Calculated properties

YAgSi [P6̄2m, #189], (101̄0) surface plane, 12.0 Å film | GGA-PBE (remark: doubtful: it includes the strain energy of another functional's geometry) | surface energy 1.54 J/m2
In₂Si₂O₇ [C2/m, #12], (110) surface plane, 5.1 Å film | PBE+D3(BJ) | surface energy 1.09 J/m2
Mg₃ZnO₄ [C2/m, #12], (010) surface plane, 4.5 Å film | MACE-MPA-0 (machine-learned potential) | surface energy 1.93 J/m2
In₃PSb₂ [P3m1, #156], (112̄0) surface plane, 8.9 Å film | GGA-PBE (remark: doubtful: it includes the strain energy of another functional's geometry) | surface energy 0.36 J/m2
TiO₂ [P3₁21, #152], (101̄1) surface plane, 7.8 Å film | Buckingham (force field) | surface energy 0.36 J/m2; vs experiment: TiO2 (rutile, P42/mnm): mean surface energy = 2.2 J/m² (surface enthalpy)
MgZn₂O₃ [Imm2, #44], (010) surface plane, 14.5 Å film | MACE-MPA-0+D3(BJ) (machine-learned potential) | surface energy 1.28 J/m2
BaTaS₃ [P6₃/mmc, #194], (101̄0) surface plane, 6.0 Å film | PET-OMat-S (machine-learned potential) | surface energy 0.19 J/m2
NiAl2 [Immm], (001) surface, 4.0 Å film | GGA-PBEsol | surface energy 1.66 J/m2
Ge₂SiC [P3m1, #156], (112̄0) surface plane, 5.4 Å film | RPBE (remark: doubtful: it includes the strain energy of another functional's geometry) | surface energy 0.70 J/m2
Zn₂NCl [Pna2₁, #33], (010) surface plane, 7.3 Å film | GGA-PBEsol | surface energy 0.76 J/m2
BeFeNi₂ [P4/mmm, #123], (110) surface plane, 7.2 Å film | SevenNet-0 (machine-learned potential) | surface energy 1.91 J/m2
β-TaNO [P2₁/c, #14], (001) surface plane, 10.1 Å film | SevenNet-l3i5 (machine-learned potential) | surface energy 1.52 J/m2